Calculated properties

In₂Cu₃ScO₆ (010) in C2/m, #12, slab thickness = 9.8 Å by DFT-PBEsol → ionization energy 4.48 eV
ordered Sn₀.₂₅Ge₀.₇₅SSe, 2D slab by DFT-PBE (remark: doubtful) → ionization energy 5.77 eV
HfSiC₂ (11-20) in R3m, #160, slab thickness = 9.9 Å by DFT-PBEsol → ionization energy 3.78 eV
2H-silicon carbide (10-10), 10.7 Å film with H-terminated surfaces by DFT-PBE → ionization energy 4.95 eV